Calculated properties

HSE06 hybrid DFT run on CeCrOS2 (space group C2/m) finished: calculated least direct gap = 1.54 eV
HSE06 hybrid DFT run on triclinic C₃₆H₄₂O₂ (space group P1̄, #2) finished: calculated least direct gap = 2.66 eV, calculated band gap with spin-orbit coupling = 2.62 eV